## barium zirconium tantalum oxide Ba2ZrTaO6 (space group Fm-3m, No. 225)
r2SCAN+rVV10 results
E_f: -3.49 eV per atom

## Li-Ru compound LiRu (space group P-6m2, No. 187)
SevenNet-l3i5 (machine-learned potential) results
E_f: 0.12 eV per atom

## Ti-Os-Ir-Al compound TiOsIrAl (space group F-43m, No. 216)
vdW-DF results
E_f: -0.90 eV per atom

## ordered LiMg0.5Zn0.5Sb (space group P-4m2, No. 115)
DFT-PBEsol results
E_f: -0.43 eV per atom

## Ba-Ga-Zn compound BaGa4Zn3 (space group P4/mmm, No. 123)
PET-OMat-S (machine-learned potential) results
E_f: -0.22 eV per atom

## SnSiC (space group P-3m1, No. 164)
DFT-r2SCAN results
E_f: 0.58 eV per atom

## Pt-Ag compound Pt4Ag3 (space group I4/mmm, No. 139)
r2SCAN+SOC results
remark: doubtful: it includes the strain energy of another functional's geometry
E_f: 0.00 eV per atom

## MoGeC2 (space group P3m1)
MACE-MPA-0 (machine-learned potential) results
E_f: 0.41 eV per atom

## Ta-Ru compound TaRu3 (space group Pm-3m, No. 221)
TM results
E_f: -0.18 eV per atom

## CaZn2SeO6 (space group R3)
DFT-PBEsol results
E_f: -1.49 eV per atom

## Sc2GeTe (space group R3m, No. 160)
DFT-PBEsol results
E_f: -1.01 eV per atom

## ZrPd8 (space group I4/mmm)
DFT-PBEsol results
E_f: -0.43 eV per atom

## hafnium rhenium boride HfReB2 (space group Amm2, No. 38)
RPA@r2SCAN results
E_f: -0.56 eV per atom

## Cd4SnSiO8 (space group P2/m)
DFT-HSE06 results
E_f: -1.50 eV per atom

## Ca3SbBrCl2 (space group P4/mmm, No. 123)
PET-OMAD-S (machine-learned potential) results
E_f: -1.86 eV per atom

## Nb-Mo compound Nb3Mo (space group Fm-3m, No. 225)
DFT-HSE06 results
E_f: -0.05 eV per atom

## Hg4PbS4Se (space group R3m, No. 160)
DFT-PBEsol results
E_f: -0.20 eV per atom

## HfZr3Nb4N4 (space group I4mm)
r2SCAN+SOC results
E_f: -1.25 eV per atom

## PdZn7 (space group Fm-3m)
optB86b-vdW results
E_f: -0.14 eV per atom

## Ti2Rh2AsP (space group P-4m2)
DFT-HSE06 results
E_f: -1.19 eV per atom

## Ga4PAsSb2 (space group P-4m2)
DFT-HSE06 results
E_f: -0.31 eV per atom

## sodium germyl (space group R3m, No. 160)
DFT-r2SCAN results
E_f: -0.03 eV per atom

## ordered PbGe0.25Sn0.75 (space group Amm2, No. 38)
rev-vdW-DF2 results
remark: doubtful: it includes the strain energy of another functional's geometry
E_f: 0.21 eV per atom

## ordered Sr0.75Ca0.25Br2 (space group I4/mmm, No. 139)
DFT-PBEsol results
E_f: -2.25 eV per atom

## MgCd2S2Te (space group P3m1, No. 156)
DFT-PBEsol results
E_f: -0.73 eV per atom

## NaBiW2O8 (space group I-4)
MS-B86bl results
E_f: -1.81 eV per atom

## cesium telluride CsTe (space group Pbam, No. 55)
SCAN+rVV10 results
E_f: -1.06 eV per atom

## Sc-Ag-Sn compound Sc2AgSn (space group Fm-3m, No. 225)
DFT-r2SCAN results
E_f: -0.51 eV per atom

## Sn4N4At3Br (space group Fmm2)
r2SCAN+D3(BJ) results
E_f: -0.13 eV per atom

## barium strontium tantalum oxide Ba3SrTa2O9 (space group P-3m1, No. 164)
vdW-DF results
E_f: -3.41 eV per atom

## TiZrMo2Si2 (space group I4mm)
DFT-r2SCAN results
E_f: -0.58 eV per atom

## γ-InSe (space group R3m)
DFT (LDA) results
E_f: -0.48 eV per atom
lab value: formation enthalpy = -118 kJ/mol (rhombohedral, 298 K)